DFT results

1. AlSb (space group P42/mnm): DFT (r2SCAN) modulus of rigidity 19 GPa, elastic modulus (E) 49 GPa; vs expt.: AlSb (F-43m): Young's modulus = 83 GPa (polycrystal, 298 K); AlSb (zincblende, F-43m): shear modulus = 31.1 GPa (isotropic polycrystal average)
2. NiLuAs (space group Pnma): DFT (r2SCAN) modulus of rigidity 61 GPa, elastic modulus (E) 159 GPa
3. TaHf₂Ge₂ (space group P4/mbm): DFT (r2SCAN) modulus of rigidity 104 GPa, elastic modulus (E) 258 GPa
4. ReTa₂P (space group I-42m): r²SCAN+rVV10 modulus of rigidity 133 GPa, elastic modulus (E) 342 GPa
5. WMoSe2S2 (space group P3m1): r²SCAN+rVV10 modulus of rigidity 40 GPa, elastic modulus (E) 96 GPa
6. Sc₆Lu₂N₇ (space group Fm-3m): DFT (r2SCAN) modulus of rigidity 144 GPa, elastic modulus (E) 341 GPa
7. Tl₂Nb₅Te₂ (space group P4/mmm): r²SCAN+rVV10 modulus of rigidity 23 GPa, elastic modulus (E) 60 GPa
8. FeCo2Si3 (space group Cmmm): DFT (r2SCAN) modulus of rigidity 89 GPa, elastic modulus (E) 238 GPa
9. Co₃Th₂ (space group Cmce): DFT (r2SCAN) modulus of rigidity 22 GPa, elastic modulus (E) 61 GPa
10. NiSb2 (space group Pnnm): DFT (r2SCAN) modulus of rigidity 49 GPa, elastic modulus (E) 126 GPa
11. Pb₃InRh₂ (space group Fmm2): DFT (r2SCAN) modulus of rigidity 36 GPa, elastic modulus (E) 96 GPa
12. cavoite (V₃CaO₇): r²SCAN+U modulus of rigidity 39 GPa, elastic modulus (E) 96 GPa
13. RhMnB₂ (space group Amm2): DFT (r2SCAN) modulus of rigidity 124 GPa, elastic modulus (E) 316 GPa
14. Ta₂Cd₄O₉ (space group P-3c1): DFT (r2SCAN) modulus of rigidity 35 GPa, elastic modulus (E) 97 GPa
15. MoDyO₄Br (space group P-1): r²SCAN+rVV10 modulus of rigidity 26 GPa, elastic modulus (E) 69 GPa
16. rock-salt strontium telluride: r²SCAN+rVV10 modulus of rigidity 23 GPa, elastic modulus (E) 58 GPa